Computed values

| crystal | space group | system | observed | functional | remark | result |
|---|---|---|---|---|---|---|
| Fe2Pt | Fd-3m | spins parallel | - | DFT-LDA | doubtful | spin polarization ratio near the Fermi energy 0.59 % |
| monoclinic Nb₂ReS₃Se₃ | #8 | - | - | rev-vdW-DF2 | - | density of electronic states g(E) within roughly 0.2 eV on either side of the Fermi level 0.392 states/eV per atom |
| hexagonal Rh₃Ir | #194 | fixed Rh₃Co cell | - | r2SCAN meta-GGA | - | density of electronic states g(E) within roughly 0.2 eV on either side of the Fermi level 1.302 states/eV per atom |
| tetragonal Ag₃CuS₂ | #88 | (001)-plane biaxial strain: -0.8% | unstrained Ag3CuS2 (tetragonal, I41/amd): band gap = 1.05 eV (298 K, direct, approximate value) | DD-r2SCANH | - | calculated E_gap 1.88 eV |
| monoclinic CuCdAlO₃ | #8 | - | - | DFT (PBEsol) | - | density of electronic states g(E) within roughly 0.2 eV on either side of the Fermi level 0.273 states/eV per atom |
| orthorhombic TaAu₅ | #65 | - | - | DFT-LDA | - | density of electronic states g(E) within roughly 0.2 eV on either side of the Fermi level 0.716 states/eV per atom |
| cubic potassium metaniobate | - | at 12 GPa | - | WC | - | calculated Eg^dir 2.267 eV |
| trigonal CaCu₂Zn₃O₆ | #157 | - | - | MACE-MPA-0 (machine-learned potential) | - | bulk modulus B 111 GPa |
| monoclinic C₇Cl₅N | #7 | - | - | rVV10 | - | ΔEf 0.03 eV/atom |
| orthorhombic WRu₃ | #44 | - | - | r2SCAN meta-GGA | - | crystal density 14.30 g/cm³; mean nearest-neighbor separation 2.669 angstrom; a 2.747 angstrom; b 8.686 angstrom; c 4.741 angstrom; mean bond length between the W site and its 12 nearest neighbours 2.716 angstrom |
| Al4SnSiTe2 | I-4 | - | - | PET-OMat-S (machine-learned potential) | without LO-TO splitting | ω_max(Γ) 416 cm-1 |
| tetragonal Pt₃Ag₅ | #123 | - | - | vdW-DF-cx | doubtful: it includes the strain energy of another functional's geometry | ΔEf 0.01 eV/atom |
| hexagonal YNi₃Si₂ | #191 | - | - | DFT (PBEsol) | - | ΔEf -0.79 eV/atom |
| tetragonal CaAl₂S₄ (calcium thioaluminate) | #97 | - | - | TASK | - | CBM effective mass 0.55 m0 |
| cubic Ir₇Sn | #225 | uniaxially strained by +2.4% along [110] | - | GFN1-xTB (tight binding) | - | volume 15.0 Å3/atom |
| rhombohedral Al₅Ga₂P₆As | #160 | - | - | DFT (PBEsol) | - | CBM effective mass 0.33 m0 |
| Ba2PbZr3O9 | C2 | +1.2% biaxial strain in the (100) plane | - | r2SCAN meta-GGA | - | a 10.18 angstrom; b 6.038 angstrom; c 7.351 angstrom; crystal density 6.609 g/cm³; mean nearest-neighbor separation 2.199 angstrom; smallest first-neighbour distance of zirconium 2.051 angstrom |
| tetragonal Ru₂NiCuAl₂ | #99 | at 10 GPa | - | DFT (PBEsol) | - | volume 11.9 Å3/atom |
| tetragonal Ba₅Sb₂OSe | #123 | fixed Ba₅Bi₂OSe cell | - | r2SCAN meta-GGA | - | median optical transition energy E_med 3.873 eV |
| monoclinic NbMn₂O₆ | #12 | - | - | HSE06 hybrid DFT | doubtful: it includes the strain energy of another functional's geometry | ΔEf -1.87 eV/atom |
| rhombohedral HgMg₃S₃Te | #160 | - | - | r2SCAN meta-GGA | - | crystal density 4.023 g/cm³; mean nearest-neighbor separation 2.516 angstrom; a 4.161 angstrom; c 41.07 angstrom; mean bond length between the Mg site and its 4 nearest neighbours 2.518 angstrom |
| SnPtO4 | Cmmm | +1.5% biaxial strain in the (100) plane, other dimensions held | - | r2SCAN+D3(BJ) | - | strain energy 9.803 meV atom⁻¹; avg. in-plane stress (+ = tension) 8.810 GPa |
| GaAl2Bi3 | P3m1 | - | - | MGGAC | - | calculated E_gap 0.30 eV |
| AgScSe2 | P3m1 | - | - | SCAN | - | CBM effective mass 0.91 m0 |
| cubic Ta₇Co | #229 | - | - | HSE06 hybrid DFT | - | volume 17.0 Å3/atom |
| Co3AgCu4 | Cm | - | - | DFT (PBEsol) | - | magnetization M 0.60 Bohr magnetons per atom |
| CH4N2Se | P-421m | - | - | DD-r2SCANH | - | calculated Eg^dir 6.494 eV |
| trigonal HfSn₄Se₁₀ | #164 | (0001)-plane biaxial strain: -0.5% | - | rev-vdW-DF2 | - | CBM effective mass 0.40 m0 |
| rhombohedral Bi₂RuFeO₆ | #166 | - | - | DFT (PBEsol) | - | density of electronic states g(E) within roughly 0.2 eV on either side of the Fermi level 0.336 states/eV per atom; spin polarization ratio near the Fermi energy -93.97 %; largest on-site spin moment 3.716 Bohr magnetons |
| Fe2Si | P-3m1 | -1.6% uniaxial strain along [0001] | - | LDA+SOC | - | density of electronic states g(E) within roughly 0.2 eV on either side of the Fermi level 0.681 states/eV per atom; largest on-site spin moment 2.371 Bohr magnetons; maximum absolute m_orb over all atomic sites 0.048 Bohr magnetons |
| tetragonal Ba₃Bi₂O₇ | #139 | (001)-plane biaxial strain: +1% | - | DFT (PBEsol) | - | volume 17.7 Å3/atom |
| tetragonal CePtSi | #109 | at 4.5 GPa | CePtSi (LaPtSi type, I41md) at ambient pressure: a = 4.202, c = 14.484 Å | r2SCAN meta-GGA | - | a 4.062 angstrom; c 14.58 angstrom; crystal density 10.03 g/cm³; mean nearest-neighbor separation 2.622 angstrom; smallest first-neighbour distance of cerium 3.107 angstrom; d_max from Ce to its first coordination shell 3.189 angstrom |